First-principles data

DFT-PBEsol predicts that Na4HgAs2 (space group R-3m) (remark: without LO-TO splitting) has a top zone-centre optical mode of 232 cm-1.

PET-MAD-S 1.6 (machine-learned potential) predicts that LiCuIn2 (space group F-43m) (remark: without LO-TO splitting) has a top zone-centre optical mode of 257 cm-1.